Calculated properties

- gas-phase ligand exchange Zn(C2H5)2 + Al(N(CH3)2)3 → Zn(N(CH3)2)(C2H5) + Al(N(CH3)2)2(C2H5): ωB97X-D3(BJ) internuclear separation of the reacting Zn–C bond in the first reactant 1.96 Å, BO_Mayer(Zn–C) of the reacting bond in reactant 1 0.97, q(Zn) (Hirshfeld, reactant 1) 0.48 e, length of the reacting Al–N bond in the second reactant 1.78 Å, Mayer bond order of the reacting Al-N bond in the second reactant 1.11, Hirshfeld charge on Al in the second reactant 0.58 e
- exchange reaction ZnH(C2H5)(g) + SiH4(g) → ZnH2(g) + SiH3CH2CH3(g): ωB97X-D3(BJ) internuclear separation of the reacting Zn–C bond in the first reactant 1.95 Å, BO_Mayer(Zn–C) of the reacting bond in reactant 1 0.98, q(Zn) (Hirshfeld, reactant 1) 0.41 e, length of the reacting Si–H bond in the second reactant 1.48 Å, Mayer bond order of the reacting Si-H bond in the second reactant 0.96, Hirshfeld charge on Si in the second reactant 0.29 e